the dissociation of adsorbed BHCl2 into adsorbed BCl2 and H on Co(0001) was studied in rev-vdW-DF2, where its B-H bond length in the transition state (breaking bond) equals 1.90 Å, its TS imaginary mode frequency with a frozen slab (absolute value) equals 609 cm⁻¹, its transition-state net Bader charge of the adsorbate equals -0.49 e and its E_ZPE(TS) − E_ZPE(IS) equals -0.11 eV.
Hexanethiol adsorbed on amorphous Si3N4 with 4.3 NH2 and 4.3 NH per nm² (1.16 nm² cell, gas at 10 Pa) was studied in transition-state theory on r2SCAN+rVV10 (remark: not checked against measurements; one patch of a glass that a learned potential made; the slab has a lower form), where its log10 of the equilibrium fractional coverage of the molecular (non-dissociated) precursor state at 250 °C, ignoring its reactions equals -6.2.
A C atom (bonded to 3 H and Si; one of 4 alike) of intact adsorbed SiMe3(NHSiMe3) on bare Mo(110) (coverage 0.89 per nm²) was studied in PBEsol ΔSCF on r2SCAN+rVV10 geometries (remark: not checked against measurements; the hole is probably overscreened in this small cell; a charge-transfer final state, so the main line may lie higher), where its core-level C 1s binding-energy shift (relative to C bonded to 3 H and Si in gaseous SiMe3(NHSiMe3), after adding the adsorbate-free surface's work function) equals 0.18 eV.
Beryllium replacing silicon in α-quartz silicon(IV) oxide (space group P3_221, no. 154) was studied in DFT-HSE06 (remark: this charge state isn't settled), where its nearest-neighbour Be–O distance, charge state +3 equals 1.52 Å, its displacement of Be from the lattice site in charge state +3 equals 2.22 Å, its nearest-neighbour Be–O distance, charge state +2 equals 1.45 Å, its displacement of Be from the lattice site in charge state +2 equals 1.82 Å, its nearest-neighbour Be–O distance, charge state 0 equals 1.55 Å and its displacement of Be from the lattice site in charge state 0 equals 0.06 Å.
Within ωB97M-V//ωB97X-D3(BJ), gaseous ScH(vinyl)2 (name: hydridodivinylscandium) is found to have a H(1s) character of the hole left by vertical ionisation of 43 %, a C(2p) character of the hole left by vertical ionisation of 36 %, a Sc(3d) character of the hole left by vertical ionisation of 12 %, a C(2s) character of the hole left by vertical ionisation of 4 %, a fraction of the vertically ionized orbital outside the occupied free-atom shells of 4 % and a r_rms of the orbital vacated on vertical ionisation of 2.1 Å.
a single Ca adatom on suspended graphene with a Stone–Wales (55-77) defect (where the atom settles on the sheet) was studied in r2SCAN+rVV10 (remark: this method missed its lab check), where its out-of-plane distance from the centre plane of the sheet equals 1.90 Å.
Within rev-vdW-DF2, the elementary step NH(ads) + O(ads) → OH(ads) + N(ads) on Ni(111) is found to have a N-H bond length in the transition state (breaking bond) of 1.32 Å, a forming H-O bond distance at the TS of 1.25 Å, a TS imaginary mode frequency with a frozen slab (absolute value) of 1647 cm⁻¹, a transition-state net Bader charge of the adsorbate of -1.35 e and an E_ZPE(TS) − E_ZPE(IS) of -0.15 eV.
The reaction Zn* + 2 Hhfac(g) → Zn vacancy holding 2 H + Zn(hfac)2(g) at a top Zn atom (originally bonded to 3 O) on bare wz-ZnO(10-10) (periodic surface cell, 1.34 nm² in area) was studied in rev-vdW-DF2//r2SCAN+rVV10 (remark: r2SCAN+rVV10 missed its lab check on which materials etch; a structure isn't fully relaxed), where its overall reaction energy per atom removed equals -1.02 eV.
Within ωB97M-V/SMD//B3LYP-D4 with no outer waters, aqueous [WO2(C2O4)(OH)2]²⁻ (distorted octahedral, singlet, ligand bound by 2 carboxyl O; ligand, in any protonation state: oxalate) is found to have a W–O(carboxyl) Wiberg bond index of 0.29, a Wiberg bond index (WBI) of the W–oxo bond of 1.60 and a W–OH Wiberg bond index of 0.71.
an isolated slab with 8 metal-atom layers built from bulk ferroelectric Pca21 HfO2 in the (110) orientation (polar direction c, surface excess of 1 O per 36 Å² on each side, as peroxo species) was studied in r2SCAN+rVV10 (remark: not checked against measurements), where its CN_eff (cation layer 1 from the higher-E_vac side) equals 5.8, its CN_eff (cation layer 2 from the higher-E_vac side) equals 5.9, its CN_eff (cation layer 3 from the higher-E_vac side) equals 6.7, its CN_eff (cation layer 4 from the higher-E_vac side) equals 6.7, its CN_eff (cation layer 5 from the higher-E_vac side) equals 6.7 and its CN_eff (cation layer 6 from the higher-E_vac side) equals 6.8.
Within PBE0-D3(BJ)//ωB97X-D3(BJ), the gas-phase formation of AlClF2 and HF from AlF3 and HCl by protonolysis is found to have a ΔH_rxn at 298 K of 18.9 kJ/mol.
Within rev-vdW-DF2, gaseous Ir(C15H26P)(CO) (C15H26P has SMILES CCP(CC)CC[c-]1c(C)c(C)c(C)c1C) (from the crystal with space group P21/c, 4 formula units per primitive cell) is found to have a magnitude of the molecular dipole of 4.77 D, a mean Ir–C bond distance of 2.210 Å and a mean Ir–P bond distance of 2.216 Å.
30° Shockley partials in carborundum (SiC) (space group F-43m, no. 216) (Burgers vector 1/6⟨112⟩, line along ⟨110⟩, glide plane (111), core structure: shuffle set, without the glide set's core column, dipole array with cores 14 Å apart) was studied in DFT-r2SCAN (remark: not checked against measurements; the cell has little or no gap, so it may not be converged), where its length of the most compressed Si-C bond, C core equals 1.80 Å and its max. Si-C bond length, C core equals 1.96 Å.
A zirconium-site vacancy paired with tantalum replacing zirconium in baddeleyite (zirconium(IV) oxide) (at the global minimum of its migration energy profile) was studied in DFT-r2SCAN (remark: a rival form or path lies close; not checked against measurements), where its charge-state -3 relaxation volume, Fermi level pinned to the valence band edge equals 3.8 Å^3 and its Ω_rel for q = -3 with EF at the conduction-band minimum equals 3.4 Å^3.
an isolated F⁰–Xe⁰ atom pair (zero of energy at infinitely separated atoms, lowest electronic state obtained) was studied in scalar-relativistic CCSD(T) (remark: not checked against measurements), where its interaction energy at a separation of 0.2 Å equals 8776.4 eV, its interaction energy at a separation of 0.25 Å equals 5407.7 eV, its interaction energy at a separation of 0.3 Å equals 3580.4 eV, its interaction energy at a separation of 0.35 Å equals 2499.8 eV, its interaction energy at a separation of 0.4 Å equals 1789.4 eV and its interaction energy at a separation of 0.45 Å equals 1295.4 eV.
The reaction Si-O + NH3 → Si-NH2 + H-O of one molecule with one Si-O bond in fluorinated silicate glass (SiOF) containing 7 at.% F (Si36F8O68 cell) (for cleavage of one 1.63 Å bond chosen for its low transition- and final-state energies, with attack on Si bound to 4 O and the leaving O bridging 2 Si at 123°) was studied in PBE0-D3(BJ) on r2SCAN+rVV10 geometries (remark: the glass is a bond-switching model), where its calculated supercell bandgap at the Γ point prior to insertion of the molecule equals 8.41 eV, its calculated supercell band gap at Γ with the unreacted molecule nearby equals 7.93 eV, its calculated supercell bandgap at the Γ point in the transition state equals 7.19 eV and its calculated Eg (supercell, Γ, product state) equals 7.56 eV.